Computed values

An ordered monolayer of the amine C6H7N (R-NH2 → RNH2*, R = phenyl) on (0001) face of bare cobalt (grafting density 3.81 molecules/nm², 2 per simulation cell) was studied in optB88-vdW on rev-vdW-DF2 geometries (remark: not checked against measurements; uncertain by about 0.2 μB), where its change in spin moment of the ferromagnetic slab upon adsorption equals -0.2 μB per molecule.